amorphous SiO2 with 4.1 OH per nm², reaction [C2H3O2]* + Ru(tmm)(CO)3 → [C2H3O2]Ru(tmm)(CO)2* + CO (Ru(tmm)(CO)3 = tricarbonyl(trimethylenemethane)ruthenium) at a full inhibitor layer of acetic acid (bound by AcOH + OH* → C2H3O2* + H2O; 3.4 per nm²), less one molecule per cell,, 1.45 nm² cell by r²SCAN+rVV10 (remark: an unconfirmed saddle; one patch of a glass that a learned potential made; the slab has a lower form) → Bader partial charge on the reacting O atom in the transition-state structure -1.24 e, Bader partial charge on the reacting Ru atom in the transition-state structure 0.90 e, Bader partial charge on the reacting C atom in the transition-state structure 1.16 e